| compound | symmetry | case | method | remark | result |
|---|---|---|---|---|---|
| GeSi2O6 | C222 | +0.8% biaxial strain in the (001) plane | GGA-PBEsol | - | E$_{strained}$ − E$_{unstrained}$ 0.611 meV/atom; avg. in-plane stress (+ = tension) 0.928 GPa |
| zinc-blende InP | F-43m | biaxially strained by +1% in the (001) plane, cell otherwise fixed | GGA-PBE | - | E$_{strained}$ − E$_{unstrained}$ 2.125 meV/atom; avg. in-plane stress (+ = tension) 1.265 GPa |
| YGe$_{2}$SbTe$_{5}$ | P3m1 | +0.8% [0001] uniaxial strain | rev-vdW-DF2 | - | E$_{strained}$ − E$_{unstrained}$ 0.300 meV/atom; axial stress under uniaxial loading (tensile positive) 0.415 GPa |
| ordered Ta$_{5}$Ge$_{2.5}$Si$_{0.5}$ | Fmm2 | +2.4% isotropic strain within the (001) plane | MACE-MPA-0 (machine-learned potential) | - | E$_{strained}$ − E$_{unstrained}$ 22.43 meV/atom; avg. in-plane stress (+ = tension) 8.666 GPa |
| SiO$_{2}$ | P2$_{1}$2$_{1}$2$_{1}$ | -0.75% isotropic strain within the (100) plane | PET-OMAD-S (machine-learned potential) | - | E$_{strained}$ − E$_{unstrained}$ 0.228 meV/atom; avg. in-plane stress (+ = tension) -0.349 GPa |
| CoNiBr$_{4}$ | - | freestanding sheet, +1.5% equibiaxial in-plane strain | GGA-PBE | doubtful | E$_{strained}$ − E$_{unstrained}$ 2.791 meV/atom; average in-plane stress (tensile positive) 0.762 N/m |
| Nb$_{6}$AsP$_{5}$ | Imm2 | +0.8% [010] uniaxial strain | MACE-MPA-0 (machine-learned potential) | - | E$_{strained}$ − E$_{unstrained}$ 0.846 meV/atom; axial stress under uniaxial loading (tensile positive) 2.135 GPa |
| CdHgS2 | P-4m2 | +2.25% shear strain between [110] and [001] | r²SCAN | - | E$_{strained}$ − E$_{unstrained}$ 0.960 meV/atom; shearing stress 0.537 GPa |
| Sn$_{5}$SbAs$_{6}$ | Cm | -1% isotropic strain within the (100) plane | PBE+D3(BJ) | doubtful: it includes the strain energy of another functional's geometry | E$_{strained}$ − E$_{unstrained}$ -1.925 meV/atom |
| ordered Ge$_{0.1875}$Si$_{0.8125}$ | Cm | +1.6% isotropic strain within the (001) plane | Tersoff (force field) | - | E$_{strained}$ − E$_{unstrained}$ 5.439 meV/atom; avg. in-plane stress (+ = tension) 2.610 GPa |
| rutile GeO2 | P42/mnm | +2.25% biaxial strain in the (001) plane, other dimensions held | PET-OMat-S (machine-learned potential) | - | E$_{strained}$ − E$_{unstrained}$ 10.65 meV/atom; avg. in-plane stress (+ = tension) 7.173 GPa |
| Ti5Ge3 | P63/mcm | +2% biaxial strain in the (0001) plane | MACE-MPA-0 (machine-learned potential) | - | E$_{strained}$ − E$_{unstrained}$ 12.59 meV/atom; avg. in-plane stress (+ = tension) 6.065 GPa |